{"compound": "KLiS", "system": "(100) slab, about 13 Å thick", "method": "LDA", "E_vac − E_CBM [eV]": 1.45}
{"compound": "rhombohedral Zr6RuIn", "space_group": "R-3", "method": "MACE-MPA-0 (machine-learned potential)", "minimum optical phonon frequency ω_min at the Γ point (imaginary modes negative) [cm^-1]": 78.24}
{"compound": "(11-20) rhombohedral Hf2ZrNbN4 surface", "space_group": "R-3m", "system": "4.7 Å film", "method": "MS-B86bl", "remark": "doubtful: it includes the strain energy of another functional's geometry", "surface energy per unit area [J m⁻²]": 2.61}
{"compound": "trirutile Ta2VO6", "method": "SCAN+rVV10", "remark": "not the ground state", "calculated maximum gap around the Fermi energy [eV]": 0.323, "calculated E_gap (HOMO-LUMO) [eV]": 0.323}